With rev-vdW-DF2, we obtain for N2H4 adsorbed on Ru(0001) precovered with 1.3 (EtCp) per nm² (1.59 nm² cell) a d(N_ads–Ru_surf), shortest of 2.19 Å, a N–H bond distance in the adsorbate of 1.03 Å and a N-N bond length of the adsorbed species of 1.48 Å.